{"formula": "Y₃ZnGa₂", "sg": "P3̄m1, No. 164", "case": "neutral Y-site vacancy (next to 7 Ga and 1 Zn), 36-atom cell", "xc": "r2SCAN+rVV10", "D(E) averaged from about 0.4 eV below to about 0.4 eV above E_F [states/eV per atom]": 0.555}
{"formula": "CaHfCu₄Al₂", "sg": "P6̄m2, No. 187", "case": "Ti substituting for Hf, 1 in 4", "xc": "r2SCAN+SOC", "D(E) averaged from about 0.4 eV below to about 0.4 eV above E_F [states/eV per atom]": 0.422}
{"formula": "MgZrIrCo", "sg": "F-43m", "case": "Ni substituting for Co, 1 in 8", "xc": "r2SCAN", "D(E) averaged from about 0.4 eV below to about 0.4 eV above E_F [states/eV per atom]": 0.470, "spin polarisation near the Fermi level [%]": -5.30, "maximum spin magnetic moment on a single atom [μB]": 1.297}
{"formula": "gamma-TiCu", "sg": "P4/nmm, No. 129", "xc": "PBEsol", "D(E) averaged from about 0.4 eV below to about 0.4 eV above E_F [states/eV per atom]": 0.599}
{"formula": "Au3Ag7Ga", "sg": "P3", "xc": "OFR2", "D(E) averaged from about 0.4 eV below to about 0.4 eV above E_F [states/eV per atom]": 0.290}
{"formula": "Nb2Pd", "sg": "P4/nmm", "case": "Li substituting for Pd, 1 in 8", "xc": "r2SCAN", "D(E) averaged from about 0.4 eV below to about 0.4 eV above E_F [states/eV per atom]": 0.790}
{"formula": "Bi₈O₈Te₃S", "sg": "P4/mmm, No. 123", "xc": "PBEsol", "D(E) averaged from about 0.4 eV below to about 0.4 eV above E_F [states/eV per atom]": 0.049, "mixing energy relative to Bi₂O₂S and Bi₂O₂Te in the Pnnm structure [meV atom⁻¹]": 11.92}
{"formula": "MgSc₃S", "sg": "Pm3̄m, No. 221", "xc": "r2SCAN", "D(E) averaged from about 0.4 eV below to about 0.4 eV above E_F [states/eV per atom]": 0.744}